Calculated properties

formula	symmetry	case	theory	remark	result
amorphous phase of In-Ga-Zn-O with 5:1:3 cation stoichiometry	-	In atom (neighbours O at 2.02, 2.07, 2.26 and 2.27 Å; H at 1.79 Å; nearest metal Zn at 3.31 Å; 1.79 Å from the defect) at an O vacancy holding two H (charge +2; as one H on metal and a hydroxyl; the missing O was bonded to 2 In, 1 Ga and 1 Zn; nearest metals In at 2.2 Å, Zn at 2.2 Å, In at 2.3 Å, Ga at 2.3 Å and In at 3.4 Å)	HSE06 ΔSCF on r2SCAN geometries	not checked against measurements; a learned potential made the glass; without the cell's charged background, about 0.2 eV higher per unit of positive charge	E<sub>B</sub>(In 3d) − ⟨E<sub>B</sub>(In 3d, defect-free film)⟩ 0.20 eV
vacant O site with H introduced at the defect near the boundary between Si<sub>4</sub>O<sub>5</sub>N<sub>2</sub> and (001)-oriented Si	-	depth in Si = 0.6 Å, relative to interface 2	r2SCAN meta-GGA	one site in one model; a nearby site is lower; a lower state of another sort isn't counted; not checked against measurements	passivation reaction energy ΔE<sub>r</sub> (products minus reactants, H<sub>2</sub> molecules as the atom reservoir, E<sub>F</sub> at mid-gap of Si) 0.42 eV
pristine ruthenium (0001) substrate	-	surface Ru atom (bonded to H and 9 Ru; level with the adsorbate-free surface's top heavy atom) beside intact adsorbed Zr(NEtMe)4, at a coverage of 0.63/nm²	r2SCAN ΔSCF on r2SCAN+rVV10 geometries	its lab check passed, but had no case like this	BE(Ru 3d5/2) relative to the Fermi edge with single-line experimental calibration 279.68 eV; binding energy offset of the ruthenium 3d5/2 photoemission peak from the substrate's own peak -0.32 eV; initial-state contribution to the substrate-referenced ruthenium 3d5/2 binding-energy shift -0.27 eV; final-state contribution to the Ru 3d5/2 core-level shift relative to the substrate peak -0.05 eV
amorphous phase of In-Ga-Zn-O with 5:1:6 cation stoichiometry	-	In atom (bonded to 5 O; 3.31 Å from the defect) at interstitial H (charge +1; as a hydroxyl; nearest metals Ga at 2.6 Å, In at 2.7 Å, In at 2.8 Å, In at 2.9 Å and Zn at 3.3 Å)	r2SCAN meta-GGA	such values missed their lab check, which had only other elements; a learned potential made the glass	C_Q(¹¹⁵In) 270 MHz; quadrupolar asymmetry 0.56
gaseous RuI2(CO)3	-	name: tricarbonyldiiodoruthenium	G0W0@ωB97X-D3(BJ)//ωB97X-D3(BJ)	not checked against measurements	binding energy of occupied level 13, counted from the highest, with levels of like energy grouped 20.3 eV; binding energy of occupied level 14, counted from the highest, with levels of like energy grouped 20.5 eV; binding energy of occupied level 15, counted from the highest, with levels of like energy grouped 20.8 eV; binding energy of occupied level 16, counted from the highest, with levels of like energy grouped 36.2 eV
amorphous GaZnO_x (Ga/Zn = 1/2)	-	O atom (bonded to 2 Ga and 1 Zn; 2.84 Å from the defect) at an O vacancy holding two H (charge 0; as two H on metals; the missing O was bonded to 1 Ga and 3 Zn; nearest metals Ga at 1.8 Å, Zn at 2.1 Å, Zn at 2.2 Å, Zn at 3.1 Å and Zn at 3.2 Å)	r2SCAN meta-GGA	not checked against measurements; a learned potential made the glass; includes a lasting rearrangement of the glass; with the core hole its sign may differ	ΔE<sub>B</sub>(O 1s, initial state) with respect to the pristine-film O average 0.64 eV; change in the atom's initial-state O 1s binding energy on introducing the defect 0.38 eV
gas-phase dissociation Pt(OH)(Me-amd) → Pt(Me-amd) + OH	-	Me-amd: N,N'-dimethylacetamidinato	r2SCAN-D4//ωB97X-D3(BJ)	not checked against measurements	0 K bond dissociation energy 4.35 eV
amorphous GaZnO_x (Ga/Zn = 2/1)	-	O atom (neighbours Ga at 1.85 Å (which has 4 O), Ga at 1.87 Å (4 O), Ga at 1.97 Å (5 O)) (the lower in initial-state shift of 2 such), melt-quench model no. 3, without defects	r2SCAN meta-GGA	not checked against measurements; a learned potential made the glass	ΔE<sub>B</sub>(O 1s, initial state) with respect to the pristine-film O average 0.21 eV
amorphous In-Zn oxide (In:Zn = 2:1)	-	O atom (bonded to 3 In and 1 Zn; 2.76 Å from the defect) at an O vacancy holding one H (charge +1; as H on metal; the missing O was bonded to 3 In and 1 Zn; nearest metals Zn at 2.0 Å, In at 2.1 Å, In at 2.2 Å, In at 2.8 Å and In at 3.5 Å)	r2SCAN meta-GGA	not checked against measurements; a learned potential made the glass; without the cell's charged background, about 0.2 eV higher per unit of positive charge; with the core hole its sign may differ	ΔE<sub>B</sub>(O 1s, initial state) with respect to the pristine-film O average 0.06 eV; change in the atom's initial-state O 1s binding energy on introducing the defect 0.17 eV
Ge-substituted BAs (F-43m, 1.56% Ge occupancy on the B site, 5.7×10²⁰ cm⁻³)	-	neutral dopants arranged periodically, fixed undoped r2SCAN cell, without spin-orbit interaction	r2SCAN meta-GGA	not checked against measurements	no. of mobile electrons per dopant atom 1
a single Zr adatom on TiN(111), with a full layer of NH in the places of the next N	-	-	r2SCAN+rVV10	an idealized termination	distance to the closest N atom at the transition state for the easiest surface hop 1.92 angstrom; Δz from the clean surface's topmost atom, at the saddle point of the hop with the lowest activation energy 0.31 angstrom; Bader charge in the transition state (TS) of the easiest hop 2.12 e; magnitude of the adatom's Hirshfeld magnetic moment (spin only) at the easiest hop's transition state 0.00 μB
hydroxylated α-Al2O3(1-102), with 4.1 terminal OH and 4.1 bridging OH per nm²	-	band of the O-H stretch of weakly hydrogen-bonded OH bonded to Al (one mode per cell) at the reacting site after the step O-H* + HfCl4 → O-HfCl3* + HCl, 1.2 nm² cell	r2SCAN+rVV10	such values missed their lab check in r2SCAN+rVV10; the product may have lower forms; rough for a hydrogen-bonded group	fundamental frequency in the Morse oscillator model 3650 cm^-1
amorphous GaZnO_x (Ga/Zn = 5/1)	-	O atom (bonded to 2 Ga and 1 Zn; 2.79 Å from the defect) at an O vacancy (charge 0; the missing O was bonded to 3 Ga and 1 Zn; nearest metals Ga at 1.4 Å, Ga at 1.8 Å, Zn at 2.6 Å, Ga at 2.8 Å and Ga at 3.5 Å)	r2SCAN meta-GGA	such values missed their lab check; a learned potential made the glass; includes a lasting rearrangement of the glass	electric quadrupole coupling constant C_Q of the O-17 nucleus 5.78 MHz; quadrupolar asymmetry 0.39
the reaction Si3H8* → SiH3SiH2SiH2* + H* on Si-terminated tetragonal MoSi2(112) precovered with 3.6 (Cp) per nm²	-	1.65 nm² cell	optB88-vdW//rev-vdW-DF2	the same calculation in rev-vdW-DF2 missed its lab check on clean surfaces' barriers; the layer rearranges into a higher form than its reference, and a lower one may exist; the search may have missed a lower arrangement of the layer	E<sub>TS</sub> − E<sub>IS</sub>, with the adsorbed reactant as initial state 1.18 eV; reverse activation energy relative to the separately adsorbed products 1.16 eV; apparent activation energy relative to the gas-phase reactant 0.61 eV
hexagonal La<sub>2</sub>O<sub>3</sub>	P-3m1, #164	Ti incorporated on the La sublattice, q = -1	r2SCAN meta-GGA	the ground state's spin is unsure	O Bader charge averaged over 2 atoms located 1.9 Å from the center of the defect -1.36 e; O Bader charge averaged over 2 atoms located 2.0 Å from the center of the defect -1.39 e; La Bader charge averaged over 4 atoms located 3.3 Å from the center of the defect 2.04 e; Bader charge of one O atom 3.3 Å from the defect center -1.34 e; O Bader charge averaged over 2 atoms located 3.7 Å from the center of the defect -1.42 e; Bader charge of one O atom 3.8 Å from the defect center -1.37 e
monoclinic HfO<sub>2</sub>(-111) hydroxylated to 2.3 bridged and 2.3 terminal OH groups/nm²	-	C atom (in C5O5W; bonded to O and W; C-O 1.15 Å, C-W 1.97 Å) of the adsorbed product of the step W(CO)6 → W(CO)5* + CO, at a coverage of 0.76/nm²	HSE06 ΔSCF on r2SCAN+rVV10 geometries	its lab check passed, but had no case like this; the product may have lower forms	C 1s BE (vs. E<sub>vac</sub> of the adsorbate-free surface, one-point calibration to experiment) 291.78 eV